DFT results

We ran HSEsol on the (0001) surface of Mg2In7 (P-31m) (14.4 Å film) and found that its work function is 4.15 eV.
When the point defect Cr_Ge in InCuGeO₄ (Cc, No. 9) (site fraction 1/4) is calculated with HSE (remark: doubtful: differences from other cells or methods may come from unequal k-meshes, smearings or other settings), the largest spin moment on one atom is 1.698 μB.
When the point defect In_Mg in CuNiYMg (F4̄3m, No. 216) (site fraction 1/8) is calculated with GGA-PBEsol, the density of states within about 0.4 eV of the Fermi level is 0.662 states/eV per atom.
We ran SevenNet-l3i5 (machine-learned potential) on the neutral point defect v_Au (site 4 of 5) in AlAgAu₁₄ (P4/mmm, No. 123) (32-atom supercell, referenced to the pure elements) and found that its formation energy is 0.32 eV.